LDA run on Zn2Ti6C [P4/mmm] finished: density of states within about 0.2 eV of the Fermi level = 0.922 states/eV per atom
HSE06 run on ZnHg2 [P-3m1] finished: density of states within about 0.2 eV of the Fermi level = 0.295 states/eV per atom
BEEF-vdW run on Sc3NiGa3Ge2 [P-62m] finished: density of states within about 0.2 eV of the Fermi level = 0.565 states/eV per atom
r2SCAN+rVV10+SOC run on NbW3 [Pmm2] (remark: doubtful) finished: density of states within about 0.2 eV of the Fermi level = 0.683 states/eV per atom